1. Ra5TeS4 in C2/m: r²SCAN+rVV10 formation energy -2.20 eV/atom
2. Ag4Au3Sn2 in C2/m, 119Sn Mössbauer spectrum: r2SCAN isomer shift against CaSnO3 or SnO2 (Sn) 2.19 mm/s, quadrupole splitting (Sn) -0.08 mm/s, field gradient Vzz (Sn) 0.96 ×10²¹ V/m², field gradient's asymmetry (Sn) 0.33